Q: What does a mean-field microkinetic model on optB88-vdW//rev-vdW-DF2 (worse than guessing on published processes) give for thermal ALD of Ni on Ni(111) from NiCp(NO), then chd (doses: 10 Pa for 2 s then 100 Pa for 10 s, with 5 s purges, chd: 1,3-cyclohexadiene) (remark: this model missed its lab check; the model has no sink for the precursor's carbon, so any that stays limits growth; self-limited growth, with solid C favoured)?
A: The net growth per cycle (GPC) of Ni at 300 °C is 2.9 atoms/nm² and the net growth per cycle (GPC) of Ni at 400 °C is 1.9 atoms/nm².

Q: What does a mean-field microkinetic model on optB88-vdW//rev-vdW-DF2 (worse than guessing on published processes) give for thermal ALD of NiSi on Ni/Si-terminated NiSi(010) (axes b < a < c) from Ni(CH2CHCH2)Cp, then SiCl4, then H2 (doses: 10 Pa for 2 s then 100 Pa for 10 s then 100 Pa for 10 s, with 5 s purges) (remark: this model missed its lab check; growth from the precursor alone may be false; the precursor already loosens a ligand as it lands; the model has no sink for the precursor's carbon, so any that stays limits growth; saturation is unsure, as dense layers rebuild the surface; self-limited growth, off the film's composition, with solid C favoured; not yet steady)?
A: The net growth per cycle (GPC) of Ni at 200 °C is 0.38 atoms/nm² and the net growth per cycle (GPC) of Si at 200 °C is 0.00 atoms/nm².